DFT results

formula	space group	system	theory	remark	result
4H-barium ruthenate	P63/mmc, hexagonal	calcium-for-barium substitution (Ca_Ba) (site 1 of 2), 1-in-8 replacement	r²SCAN	doubtful: the result may have an error that comes from the set-up or the analysis	average bond length at the dopant site (12 nearest neighbors) 2.900 Å
In7Sn5	Pmm2	Zn substituting for Sn (next to 6 In and 6 Sn), 1 in 15	GGA-PBEsol	-	average bond length at the dopant site (12 nearest neighbors) 3.243 Å; ΔV_atom/V_atom -0.982 %
cubic strontium ferrate(IV)	-	magnesium-for-strontium substitution (Mg_Sr), 1-in-7 replacement	r²SCAN	doubtful: the result may have an error that comes from the set-up or the analysis	average bond length at the dopant site (12 nearest neighbors) 2.647 Å
ReTl2Cl6	Fm-3m, cubic	cadmium-for-thallium substitution (Cd_Tl), 1-in-8 replacement	r²SCAN	not the ground state; doubtful: the cell's symmetry or starting geometry may have kept it from a lower structure	average bond length at the dopant site (12 nearest neighbors) 3.436 Å; ΔV_atom/V_atom -1.034 %
HgPdCs2Cl6	I4/mmm, tetragonal	barium-for-cesium substitution (Ba_Cs), 1-in-6 replacement	r²SCAN	doubtful: the result may have an error that comes from the set-up or the analysis	average bond length at the dopant site (12 nearest neighbors) 3.601 Å
CoFe4	P-3m1, trigonal	nickel-for-iron substitution (Ni_Fe) (site 3 of 4), 12.5% Ni doping	r²SCAN	doubtful: the cells may be in different spin or electronic states, so their differences needn't come from the stated change	average bond length at the dopant site (12 nearest neighbors) 2.502 Å
Fe3Ge	Pm-3m	Bi substituting for Fe, 16.7% Bi	r²SCAN	-	average bond length at the dopant site (12 nearest neighbors) 2.785 Å; ΔV_atom/V_atom 17.91 %
Sn3In5	P4/mmm, tetragonal	lead-for-tin substitution (Pb_Sn) (site 1 of 2), 8.33% Pb doping	r²SCAN	doubtful: the cells may differ in a second way, such as a distortion that only some of them made, so their differences needn't come from the stated change	average bond length at the dopant site (12 nearest neighbors) 3.432 Å
LiSr3Ru2O9	P-3	W substituting for Sr (site 1 of 2), 1 in 9	r²SCAN	doubtful: the cell's symmetry or starting geometry may have kept it from a lower structure	average bond length at the dopant site (12 nearest neighbors) 2.567 Å
BiSnIn3	C2/m, monoclinic	gallium-for-indium substitution (Ga_In) (next to 3 Bi, 6 In and 3 Sn), 1-in-18 replacement	GGA-PBEsol	doubtful: the cells may differ in a second way, such as a distortion that only some of them made, so their differences needn't come from the stated change	average bond length at the dopant site (12 nearest neighbors) 3.315 Å
tetragonal double perovskite strontium zinc tungstate	-	scandium-for-strontium substitution (Sc_Sr), 1-in-6 replacement	r²SCAN	doubtful: the cell's symmetry or starting geometry may have kept it from a lower structure	average bond length at the dopant site (12 nearest neighbors) 2.711 Å
Pd3In	Pm-3m	Bi substituting for Pd, 1 in 24	r²SCAN	-	average bond length at the dopant site (12 nearest neighbors) 2.910 Å; ΔV_atom/V_atom 2.159 %